Computed values

crystal  system  functional  remark  core-level Co 2p3/2 binding energy (from the Fermi level, calibrated to one measured line) [eV]
pristine Co(0001)  surface Co atom (bonded to 9 Co, and to Mo of the adsorbate; 0.1 Å below the adsorbate-free surface's top heavy atom) beside the adsorbed product of the step MoO2Cl2 → MoOCl2* + O*, surface coverage 1.19 nm⁻²  PBEsol ΔSCF on r2SCAN+rVV10 geometries  its lab check passed, but had no case like this; its calibration, in a metal, may not carry over; the product may have lower forms; about the mean of a spin-split line  778.67
uncovered (111) face of CoSi$_2$ with a terminal silicon–cobalt–silicon trilayer  surface Co atom (bonded to 7 Si, and to Cl of the adsorbate; 0.5 Å below the adsorbate-free surface's top heavy atom; one of 2 alike) beside reacted Cl2 (split into 2 × Cl (on Co and Si)), surface coverage 0.91 nm⁻²  PBEsol ΔSCF on r2SCAN+rVV10 geometries  its lab check passed, but had no case like this; its calibration, in a metal, may not carry over; other products may be lower  778.30